First-principles data

- In-doped tetragonal (P42/nmc) Hf₀.₅Zr₀.₅O₂ with In on 12.5% of cation sites and compensating vacancies on 3.12% of O sites, fully relaxed, single Hf₁₄Zr₁₄In₄O₆₂ SQS: LDA (remark: not checked against measurements; the cell is held, and may deform if free) mean optical dielectric constant 5.33
- monoclinic (P21/c) HfO2 with La on 12.5% of the cation sites and Ta on 12.5% of the cation sites, stress-free, one quasi-random Hf24La4Ta4O64 cell: HSE06 (remark: not checked against measurements) mean optical dielectric constant 4.34
- (La, Nb) co-doped monoclinic ZrO₂ (P21/c) with 12.5% La and 12.5% Nb on the cation sites, fully relaxed, single Zr₂₄La₄Nb₄O₆₄ SQS: LDA (remark: not checked against measurements) mean optical dielectric constant 5.53
- HfO₂ (polar orthorhombic Pca2₁) doped with Cr on 18.8% of the cation sublattice and charge-balanced by vacancies on 4.69% of O sites, fully relaxed, single Hf₂₆Cr₆O₆₁ SQS: HSE06 (remark: not checked against measurements) mean optical dielectric constant 4.43
- Ti-doped tetragonal ZrO₂ (P42/nmc) with 12.5% of the cation sites substituted, in-plane lattice fixed to the polar phase's (111) plane at -2% biaxial strain, most stable orientation of this phase, one Zr₂₈Ti₄O₆₄ special quasirandom structure: PBEsol (remark: not checked against measurements; the tetragonal cell is distorted, and is tetragonal only on average) mean optical dielectric constant 5.70
- ZrO₂ (polar orthorhombic Pca2₁) doped with Y on 12.5% of the cation sublattice and charge-balanced by vacancies on 3.12% of O sites, film orientation (111), +2% biaxial strain, Zr₂₈Y₄O₆₂ simulation cell, one quasi-random structure: r2SCAN+rVV10 (remark: not checked against measurements; the polar phase is strongly distorted; a more distorted form of the stress-free polar phase is lower) mean optical dielectric constant 4.84
- Ti-doped tetragonal ZrO₂ (P42/nmc) with 6.25% of the cation sites substituted, in-plane lattice fixed to the polar phase's (111) plane at -3% biaxial strain, most stable orientation of this phase, one Zr₃₀Ti₂O₆₄ special quasirandom structure: r2SCAN+rVV10 (remark: not checked against measurements; the tetragonal cell is distorted, and is tetragonal only on average) mean optical dielectric constant 5.03
- (Y, Nb) co-doped monoclinic ZrO₂ (P21/c) with 12.5% Y and 12.5% Nb on the cation sites, fully relaxed, single Zr₂₄Y₄Nb₄O₆₄ SQS: r2SCAN (remark: not checked against measurements) mean optical dielectric constant 4.92